Computed values

According to DFT (PBEsol), Hg4Cu3Au [No. 123] has a volume of 16.6 Å³/atom.